Formula	Space group	Case	Functional	D(E) averaged from about 0.2 eV below to about 0.2 eV above E_F [states/eV per atom]
Ni2TiZrSi4	Pm	+4.5% (010) biaxial strain	rSCAN	0.333
HfZrSi4	F222	-	optB86b-vdW	0.317